DFT results

| Crystal | Space group | Theory | Result |
|---|---|---|---|
| MgNiO3 | R-3 | r²SCAN+U | unsigned quadrupole coupling constant (QCC) of Ni 1.43 MHz; highest pure quadrupole resonance frequency of nickel 0.716 MHz; zz component of the O electric-field-gradient tensor in its principal axis system -12.4 ×10²¹ V/m²; O quadrupolar asymmetry parameter ηQ 0.39; unsigned quadrupole coupling constant (QCC) of O 7.66 MHz; highest pure quadrupole resonance frequency of oxygen 2.24 MHz |
| CoNiIr | C2/m | r2SCAN meta-GGA | unsigned quadrupole coupling constant (QCC) of Ni 6.52 MHz; highest pure quadrupole resonance frequency of nickel 3.43 MHz |
| Ba3SrMg2 | P4/mmm | r2SCAN meta-GGA | unsigned quadrupole coupling constant (QCC) of Mg 0.310 MHz; highest pure quadrupole resonance frequency of magnesium 0.093 MHz |
| HfZn2Sn | P4/mmm | r2SCAN meta-GGA | unsigned quadrupole coupling constant (QCC) of Zn 14.9 MHz; highest pure quadrupole resonance frequency of zinc 4.18 MHz; zz component of the Sn electric-field-gradient tensor in its principal axis system 19.0 ×10²¹ V/m²; Sn quadrupolar asymmetry parameter ηQ 0.00 |
| RbNa2AgBr4 | Cmcm | r²SCAN+rVV10 | unsigned quadrupole coupling constant (QCC) of Na 0.941 MHz; highest pure quadrupole resonance frequency of sodium 0.479 MHz; zz component of the Ag electric-field-gradient tensor in its principal axis system 0.87 ×10²¹ V/m²; Ag quadrupolar asymmetry parameter ηQ 0.19 |
| Nb2Co2Zn | P4/mbm | r2SCAN meta-GGA | unsigned quadrupole coupling constant (QCC) of Co 55.3 MHz; highest pure quadrupole resonance frequency of cobalt 11.8 MHz; zz component of the Zn electric-field-gradient tensor in its principal axis system 3.90 ×10²¹ V/m²; Zn quadrupolar asymmetry parameter ηQ 0.00; unsigned quadrupole coupling constant (QCC) of Zn 11.5 MHz; highest pure quadrupole resonance frequency of zinc 3.45 MHz |
| C7H5LaO7S | P-1 | r²SCAN+rVV10 | unsigned quadrupole coupling constant (QCC) of S 6.50 MHz; highest pure quadrupole resonance frequency of sulfur 3.33 MHz |
| C32H20Co2N2O8 | C2/m | r²SCAN+rVV10 | unsigned quadrupole coupling constant (QCC) of Co 86.3 MHz; highest pure quadrupole resonance frequency of cobalt 18.5 MHz |
| CaLaMnNbO6 | Pc | r²SCAN+U | unsigned quadrupole coupling constant (QCC) of La 58.7 MHz; highest pure quadrupole resonance frequency of lanthanum 12.5 MHz; zz component of the Mn electric-field-gradient tensor in its principal axis system -0.58 ×10²¹ V/m²; Mn quadrupolar asymmetry parameter ηQ 0.88; unsigned quadrupole coupling constant (QCC) of Mn 4.61 MHz; highest pure quadrupole resonance frequency of manganese 1.24 MHz |
| K2SrMgBi2 | Pmc2_1 | r²SCAN+rVV10 | unsigned quadrupole coupling constant (QCC) of Mg 3.48 MHz; highest pure quadrupole resonance frequency of magnesium 0.954 MHz |
| CuNiAsS2 | Cmc2_1 | r2SCAN meta-GGA | unsigned quadrupole coupling constant (QCC) of Ni 3.84 MHz; highest pure quadrupole resonance frequency of nickel 2.06 MHz; zz component of the As electric-field-gradient tensor in its principal axis system 16.1 ×10²¹ V/m²; As quadrupolar asymmetry parameter ηQ 0.01; unsigned quadrupole coupling constant (QCC) of As 121 MHz; highest pure quadrupole resonance frequency of arsenic 60.7 MHz |
| BaZnInBi2 | C2/m | r²SCAN+rVV10 | unsigned quadrupole coupling constant (QCC) of Zn 6.92 MHz; highest pure quadrupole resonance frequency of zinc 1.94 MHz; zz component of the In electric-field-gradient tensor in its principal axis system 6.10 ×10²¹ V/m²; In quadrupolar asymmetry parameter ηQ 0.26; unsigned quadrupole coupling constant (QCC) of In 114 MHz; highest pure quadrupole resonance frequency of indium 18.9 MHz |
| Sc3In3TiSe8 | R-3m | r²SCAN+rVV10 | unsigned quadrupole coupling constant (QCC) of In 65.3 MHz; highest pure quadrupole resonance frequency of indium 10.9 MHz; zz component of the Ti electric-field-gradient tensor in its principal axis system -1.55 ×10²¹ V/m²; Ti quadrupolar asymmetry parameter ηQ 0.00; unsigned quadrupole coupling constant (QCC) of Ti 9.25 MHz; highest pure quadrupole resonance frequency of titanium 1.98 MHz |
| LaNiC2 (lanthanum nickel carbide) | Amm2 | r2SCAN meta-GGA | unsigned quadrupole coupling constant (QCC) of Ni 11.2 MHz; highest pure quadrupole resonance frequency of nickel 5.62 MHz; zz component of the C electric-field-gradient tensor in its principal axis system -3.35 ×10²¹ V/m²; C quadrupolar asymmetry parameter ηQ 0.25 |
| HfMnGe | I4/mmm | r2SCAN meta-GGA | unsigned quadrupole coupling constant (QCC) of Mn 10.4 MHz; highest pure quadrupole resonance frequency of manganese 2.96 MHz; zz component of the Ge electric-field-gradient tensor in its principal axis system 1.68 ×10²¹ V/m²; Ge quadrupolar asymmetry parameter ηQ 0.00; unsigned quadrupole coupling constant (QCC) of Ge 7.95 MHz; highest pure quadrupole resonance frequency of germanium 1.32 MHz |
| MoPd2Zn | P4/mmm | r2SCAN meta-GGA | unsigned quadrupole coupling constant (QCC) of Pd 51.0 MHz; highest pure quadrupole resonance frequency of palladium 15.3 MHz; zz component of the Zn electric-field-gradient tensor in its principal axis system -0.60 ×10²¹ V/m²; Zn quadrupolar asymmetry parameter ηQ 0.00; unsigned quadrupole coupling constant (QCC) of Zn 1.77 MHz; highest pure quadrupole resonance frequency of zinc 0.531 MHz |